First-principles data

## TaRu2Sb [P4/mmm, no. 123], on the lattice of HfRu2Sb
DFT-PBEsol results
density of states N(E) averaged over approximately EF ± 0.2 eV: 1.075 states/eV per atom
average vF: 3.178 10⁵ m/s
intraband plasma frequency ωp (isotropic average): 5.112 eV
free-carrier plasma energy in the ab plane: 3.979 eV
c-axis unscreened plasma energy: 6.835 eV
directionally averaged resistivity–mean free path product: 8.187 10⁻¹⁶ Ω m²

## Ag5Zn [Pmmm]
DFT-PBEsol results
density of states N(E) averaged over approximately EF ± 0.2 eV: 0.241 states/eV per atom
G_VRH: 24.66 GPa
aggregate Young's modulus Y (VRH): 69.12 GPa
Poisson's ratio (Voigt–Reuss–Hill average): 0.402
vL (polycrystal): 3.813 km/s
S-wave velocity of the polycrystalline material: 1.546 km/s

## LaPd4Zn [Cmmm, no. 65], -3% biaxial strain in the (100) plane
DFT-HSE06 results
density of states N(E) averaged over approximately EF ± 0.2 eV: 0.258 states/eV per atom
energy relative to the unstrained structure: 21.43 meV/atom
average in-plane stress (tensile positive): -6.458 GPa

## Mg2GaSi [Amm2, no. 38], -0.75% uniaxial strain along [100]
DFT-r2SCAN results
density of states N(E) averaged over approximately EF ± 0.2 eV: 0.165 states/eV per atom
average vF: 9.938 10⁵ m/s
energy relative to the unstrained structure: 0.419 meV/atom
longitudinal stress in uniaxial tension (+) or compression (−): -0.958 GPa

## Zn5AuCu2 [I4/mmm, no. 139], on the lattice of Pd5AuCu2
DFT-r2SCAN results
density of states N(E) averaged over approximately EF ± 0.2 eV: 0.238 states/eV per atom

## Ti2Cd [I4/mmm, no. 139]
BEEF-vdW results
density of states N(E) averaged over approximately EF ± 0.2 eV: 0.673 states/eV per atom
average vF: 2.652 10⁵ m/s

## TiAgSn [F-43m, no. 216], on the lattice of ScAgSn
PBEsol+SOC results
density of states N(E) averaged over approximately EF ± 0.2 eV: 1.431 states/eV per atom
largest single-site spin moment (m_max): 0.622 μ_B
largest absolute orbital contribution to an atom's magnetic moment: 0.016 μ_B

## YNbSi [P4/nmm]
LAK results
density of states N(E) averaged over approximately EF ± 0.2 eV: 0.972 states/eV per atom

## Ge7C [Cm, no. 8]
rVV10 results
density of states N(E) averaged over approximately EF ± 0.2 eV: 0.135 states/eV per atom

## Hf3TiC2N2 [P4mm, no. 99]
DFT-r2SCAN results
density of states N(E) averaged over approximately EF ± 0.2 eV: 0.234 states/eV per atom

## PdCu3 [I4/mmm, no. 139]
WC results
density of states N(E) averaged over approximately EF ± 0.2 eV: 0.338 states/eV per atom
average vF: 7.762 10⁵ m/s

## V2Os [P-3m1]
SCAN results
density of states N(E) averaged over approximately EF ± 0.2 eV: 0.492 states/eV per atom

## La2CuZn [Pmm2]
WC results
density of states N(E) averaged over approximately EF ± 0.2 eV: 0.761 states/eV per atom
average vF: 3.683 10⁵ m/s

## ZrNi5As [P4/mmm]
DFT-r2SCAN results
density of states N(E) averaged over approximately EF ± 0.2 eV: 0.467 states/eV per atom

## Y2PtTe [R3m]
HSE12 results
density of states N(E) averaged over approximately EF ± 0.2 eV: 0.220 states/eV per atom
average vF: 5.189 10⁵ m/s

## Nb2Si [I4/mcm, no. 140], on the lattice of Mo2Si
DFT (LDA) results
density of states N(E) averaged over approximately EF ± 0.2 eV: 0.694 states/eV per atom